Relaxed structures from a DFT study of Hf on Al's site next to a vacancy of Al in Al2O3 (R-3c)

They can include metastable forms, forms that only their symmetry keeps from distorting, and reference structures, such as a clean host or a free molecule. Many lattices were held, and may come from another functional. Learned potentials proposed many of the starting structures, and made any amorphous part.

A supercell with the defect (74 Al, 1 Hf and 114 O atoms, charge +2, net moment 4 μB), relaxed in HSE06:
189
Lattice="4.7596 10.9917 -4.3321 7.1393 -9.6178 -4.3321 -11.8989 -1.374 -4.3321" pbc="T T T"
Al 0.007 -0.01 -11.091
Al 0.009 -2.759 -10.609
Al -2.378 1.367 -10.583
Al 2.385 1.371 -10.599
O -0.918 -4.128 -9.765
O -3.105 -2.857 -9.762
O 1.656 -2.856 -9.76
O -0.702 -1.266 -9.805
O 4.027 -1.255 -9.752
O -0.72 1.282 -9.763
O 1.661 2.86 -9.751
O -0.931 4.13 -9.77
O -3.12 5.388 -9.752
O -3.107 -5.381 -9.749
O -3.324 0.002 -9.749
O 1.461 0.009 -9.747
O 6.21 0 -9.741
O 4.023 1.264 -9.748
O -3.099 2.845 -9.704
Al -2.334 -1.376 -8.984
Al -4.779 2.764 -8.965
Al 0.022 2.751 -8.982
Al -4.754 -5.489 -8.906
Al -0.011 -5.489 -8.904
Al 2.382 -1.371 -8.912
Al 7.136 -1.371 -8.908
Al 4.747 2.745 -8.904
Al -2.389 6.888 -8.91
Al 2.368 -4.105 -8.454
Al -4.82 -0.066 -8.51
Al 0.021 0.009 -8.45
Al -2.429 4.186 -8.47
Al -4.757 -8.244 -8.411
Al -2.379 -4.124 -8.434
Al 4.756 -0.004 -8.425
Al 9.521 -0.006 -8.414
Al 2.388 4.12 -8.441
Al -4.76 8.247 -8.424
O -1.605 -0.126 -7.715
O -3.837 -9.619 -7.584
O -6.414 -8.356 -7.578
O -1.664 -8.351 -7.583
O -4.031 -6.757 -7.579
O 0.717 -6.752 -7.571
O -6.219 -5.493 -7.593
O -1.46 -5.492 -7.581
O 3.297 -5.525 -7.619
O -4.034 -4.236 -7.585
O 0.742 -4.247 -7.59
O 5.514 -4.227 -7.569
O -1.612 -2.667 -7.627
O -6.431 -2.64 -7.586
O 3.115 -2.649 -7.589
O 7.88 -2.63 -7.583
O -3.91 -1.397 -7.638
O 0.934 -1.379 -7.589
O 5.682 -1.38 -7.59
O 10.449 -1.383 -7.592
O -6.426 -0.118 -7.591
O 3.109 -0.119 -7.582
O 7.866 -0.112 -7.585
O -4.251 1.485 -7.593
O 0.714 1.493 -7.558
O 5.474 1.487 -7.59
O 10.245 1.486 -7.577
O -6.195 2.714 -7.575
O 3.287 2.75 -7.581
O 8.062 2.755 -7.573
O -1.36 2.911 -7.591
O -4.02 3.988 -7.555
O 0.688 4.012 -7.583
O 5.477 4.014 -7.576
O -6.401 5.597 -7.594
O -1.658 5.613 -7.586
O 3.096 5.602 -7.581
O -3.835 6.87 -7.59
O 0.916 6.868 -7.573
O -6.402 8.127 -7.6
O -1.658 8.137 -7.581
O -4.034 9.732 -7.585
Al -7.129 -6.864 -6.765
Al 0.031 -2.775 -6.77
Al 7.128 1.376 -6.778
Al -2.381 -6.864 -6.749
Al 2.343 -6.87 -6.692
Al -4.804 -2.782 -6.746
Al 4.762 -2.742 -6.74
Al 9.531 -2.746 -6.742
Al -7.153 1.355 -6.721
Al 2.39 1.359 -6.746
Al -4.755 5.506 -6.749
Al -0.014 5.52 -6.731
Al 4.749 5.492 -6.743
Al -2.39 9.624 -6.733
Al -4.76 -5.492 -6.264
Al -0.011 -5.495 -6.258
Al -7.14 -1.369 -6.26
Al 2.382 -1.388 -6.267
Al 7.139 -1.38 -6.267
Al 4.749 2.747 -6.268
Al -9.516 2.754 -6.253
Al 0.061 2.761 -6.266
Al -2.384 6.89 -6.262
Al 2.376 6.87 -6.255
Al 7.134 6.877 -6.27
Al 2.375 -9.612 -6.209
Al 4.784 -5.513 -6.217
Hf -2.407 -1.142 -6.221
Al -4.793 2.777 -6.229
O 4.032 -9.732 -5.397
O 1.638 -8.127 -5.381
O 6.411 -8.131 -5.408
O -0.928 -6.866 -5.414
O 3.836 -6.861 -5.4
O -3.117 -5.618 -5.409
O 1.65 -5.606 -5.418
O 6.424 -5.609 -5.403
O -5.513 -4.013 -5.423
O -0.732 -3.998 -5.418
O 4.031 -4.03 -5.433
O -3.348 -2.801 -5.402
O 1.472 -2.768 -5.421
O -8.065 -2.739 -5.418
O 6.216 -2.748 -5.419
O -10.252 -1.477 -5.42
O -5.483 -1.471 -5.413
O -0.612 -1.465 -5.375
O 4.025 -1.502 -5.421
O -7.87 0.113 -5.415
O 1.674 0.106 -5.405
O 6.377 0.102 -5.446
O -10.439 1.371 -5.421
O -5.705 1.398 -5.393
O 3.838 1.373 -5.421
O -7.873 2.642 -5.415
O 1.668 2.641 -5.414
O 6.399 2.634 -5.444
O -0.717 4.221 -5.42
O 4.038 4.234 -5.409
O -5.503 4.254 -5.423
O -3.293 5.521 -5.411
O 1.459 5.49 -5.415
O 6.216 5.502 -5.415
O -0.731 6.751 -5.414
O 4.032 6.756 -5.426
O 1.648 8.352 -5.415
O 6.416 8.354 -5.42
O 3.83 9.607 -5.405
O -3.219 0.308 -5.236
O -0.817 1.426 -5.236
O -3.242 2.799 -5.166
Al 4.757 -8.243 -4.559
Al -2.385 -4.14 -4.564
Al 2.39 -4.13 -4.579
Al -9.52 0 -4.574
Al 4.733 -0.02 -4.583
Al 2.394 4.127 -4.564
Al 4.765 8.24 -4.579
Al 0.112 -0.059 -4.466
Al -4.844 0.029 -4.493
Al -2.305 4.246 -4.529
Al 2.37 -6.872 -4.072
Al -4.772 -2.75 -4.079
Al 0.021 -2.782 -4.08
Al 4.757 -2.753 -4.099
Al -7.166 1.395 -4.079
Al 2.415 1.389 -4.103
Al 0.045 5.513 -4.081
Al 4.754 5.506 -4.106
Al -2.44 1.392 -3.984
O -1.652 -2.855 -3.262
O 3.109 -2.867 -3.255
O 3.295 0.002 -3.252
O 0.727 1.278 -3.271
O 3.119 5.38 -3.253
O 3.109 -5.391 -3.24
O 0.926 -4.138 -3.249
O -4.047 -1.262 -3.23
O 0.742 -1.282 -3.214
O -6.244 0.015 -3.231
O -1.453 -0.007 -3.229
O -1.631 2.868 -3.226
O 3.114 2.862 -3.248
O 0.931 4.123 -3.246
O -4.069 1.279 -3.15
Al -2.393 -1.383 -2.387
Al 2.395 -1.378 -2.396
Al 0.017 2.761 -2.381
Al -0.018 -0.014 -1.868

A supercell with the defect (74 Al, 1 Hf and 114 O atoms, charge +2, net moment 2 μB), relaxed in HSE06:
189
Lattice="4.7596 10.9917 -4.3321 7.1393 -9.6178 -4.3321 -11.8989 -1.374 -4.3321" pbc="T T T"
Al 0.004 -0.005 -11.121
Al 0.036 -2.747 -10.639
Al -2.367 1.383 -10.611
Al 2.389 1.368 -10.598
O -3.135 -5.391 -9.761
O -3.13 -2.869 -9.775
O 1.662 -2.865 -9.759
O -0.692 -1.278 -9.849
O -3.308 0.008 -9.77
O 1.483 -0.015 -9.768
O -0.714 1.263 -9.768
O -0.917 4.124 -9.758
O -0.917 -4.091 -9.711
O 4.042 -1.266 -9.747
O 6.215 0.001 -9.746
O 4.033 1.26 -9.746
O -3.108 2.855 -9.736
O 1.657 2.854 -9.75
O -3.097 5.39 -9.748
Al -2.321 -1.393 -9.015
Al -4.805 -5.513 -8.918
Al 0.011 -5.513 -8.876
Al 2.406 -1.395 -8.919
Al 7.135 -1.374 -8.92
Al 4.759 2.745 -8.906
Al -4.782 2.783 -8.919
Al 0.011 2.751 -8.919
Al -2.389 6.872 -8.89
Al -2.456 -4.246 -8.469
Al 0.083 -0.029 -8.506
Al -4.873 0.06 -8.532
Al -4.757 -8.246 -8.423
Al 2.389 -4.128 -8.426
Al 4.76 0.001 -8.424
Al 9.521 0 -8.439
Al -2.376 4.14 -8.434
Al 2.388 4.103 -8.42
Al -4.748 8.247 -8.427
O -1.518 -2.801 -7.837
O -3.946 -1.426 -7.763
O -1.542 -0.309 -7.763
O -3.832 -9.617 -7.589
O -6.409 -8.351 -7.583
O -1.649 -8.362 -7.579
O -4.03 -6.751 -7.585
O 0.722 -6.762 -7.57
O -6.22 -5.489 -7.583
O -1.468 -5.522 -7.587
O 3.296 -5.489 -7.565
O 0.743 -4.255 -7.575
O -4.044 -4.22 -7.58
O 5.485 -4.237 -7.581
O -6.43 -2.64 -7.584
O 3.112 -2.641 -7.584
O 7.853 -2.635 -7.596
O 0.944 -1.398 -7.606
O 5.678 -1.371 -7.577
O 10.442 -1.382 -7.599
O -6.435 -0.106 -7.593
O 3.109 -0.113 -7.583
O 7.867 -0.113 -7.591
O -4.15 1.466 -7.624
O 0.723 1.471 -7.586
O 5.492 1.477 -7.578
O 10.246 1.489 -7.602
O 3.305 2.739 -7.58
O -6.233 2.768 -7.578
O -1.414 2.801 -7.596
O 8.069 2.759 -7.594
O -4.029 3.998 -7.58
O 0.752 4.014 -7.575
O 5.482 4.011 -7.578
O -6.411 5.606 -7.58
O -1.644 5.617 -7.59
O 3.119 5.603 -7.578
O -3.833 6.866 -7.584
O 0.93 6.862 -7.56
O -6.398 8.128 -7.618
O -1.662 8.131 -7.58
O -4.024 9.728 -7.583
Al 0.031 -2.777 -6.771
Al 9.492 -2.729 -6.782
Hf -2.355 1.141 -6.777
Al 7.157 1.389 -6.798
Al -7.136 -6.87 -6.744
Al -2.376 -6.89 -6.736
Al 2.37 -6.859 -6.721
Al -4.822 -2.76 -6.733
Al 4.755 -2.754 -6.746
Al -7.143 1.388 -6.732
Al 2.379 1.369 -6.739
Al -4.75 5.496 -6.74
Al -0.001 5.492 -6.734
Al 4.764 5.489 -6.728
Al -2.386 9.621 -6.732
Al -4.746 -5.52 -6.268
Al 4.747 -5.497 -6.257
Al -7.151 -1.359 -6.252
Al 2.391 -1.354 -6.278
Al 7.121 -1.387 -6.285
Al -9.523 2.742 -6.258
Al 0.043 2.782 -6.253
Al 4.743 2.752 -6.27
Al 7.149 6.874 -6.255
Al 2.372 -9.608 -6.239
Al -0.005 -5.506 -6.249
Al -4.792 2.775 -6.228
Al -2.38 6.864 -6.25
Al 2.369 6.865 -6.233
O 6.396 2.656 -5.453
O 4.033 -9.73 -5.421
O 1.641 -8.127 -5.398
O 6.412 -8.132 -5.414
O -0.925 -6.87 -5.408
O 3.829 -6.86 -5.406
O -3.103 -5.613 -5.413
O 1.64 -5.597 -5.404
O 6.398 -5.614 -5.415
O -5.448 -4.011 -5.416
O -0.741 -3.987 -5.444
O 4.019 -4.006 -5.414
O -3.402 -2.911 -5.407
O -8.048 -2.75 -5.417
O 1.433 -2.714 -5.423
O 6.207 -2.749 -5.42
O -10.235 -1.486 -5.409
O -5.474 -1.493 -5.44
O -0.508 -1.485 -5.406
O 4.023 -1.488 -5.418
O -7.87 0.119 -5.416
O 1.665 0.119 -5.407
O 6.412 0.095 -5.394
O -10.443 1.381 -5.409
O -5.694 1.379 -5.409
O -0.851 1.396 -5.361
O 3.843 1.373 -5.414
O -7.875 2.65 -5.41
O 1.67 2.64 -5.413
O -3.149 2.667 -5.371
O -5.502 4.247 -5.408
O -0.727 4.236 -5.414
O 4.028 4.241 -5.411
O -3.301 5.492 -5.417
O 1.459 5.494 -5.405
O 6.212 5.512 -5.417
O -0.73 6.757 -5.419
O 4.029 6.765 -5.427
O 1.653 8.356 -5.42
O 6.421 8.352 -5.422
O 3.836 9.611 -5.426
O -3.156 0.126 -5.283
Al 4.757 -8.237 -4.585
Al 2.384 -4.132 -4.56
Al -9.518 0.004 -4.573
Al 4.722 -0.015 -4.563
Al -2.382 4.124 -4.565
Al 2.381 4.127 -4.567
Al 4.768 8.247 -4.595
Al -2.332 -4.186 -4.528
Al -4.781 -0.008 -4.549
Al 0.059 0.066 -4.489
Al 2.373 -6.866 -4.087
Al 4.744 -2.753 -4.102
Al -7.143 1.371 -4.086
Al 2.405 1.394 -4.084
Al -0.007 5.489 -4.093
Al 4.748 5.504 -4.087
Al 0.018 -2.764 -4.034
Al -4.783 -2.75 -4.016
Al -2.427 1.376 -4.015
O 0.922 -4.129 -3.251
O 3.099 -2.86 -3.256
O -1.662 -2.846 -3.294
O -6.221 -0.009 -3.252
O 3.106 -5.382 -3.241
O -4.04 -1.281 -3.235
O 0.739 -1.26 -3.223
O -1.436 -0.002 -3.25
O 3.3 0.002 -3.245
O -4.058 1.267 -3.193
O 0.761 1.272 -3.221
O -1.655 2.857 -3.237
O 3.113 2.876 -3.245
O 0.923 4.123 -3.247
O 3.107 5.405 -3.233
Al -2.382 -1.367 -2.415
Al 2.389 -1.373 -2.398
Al 0 2.754 -2.399
Al 0.01 -0.001 -1.889
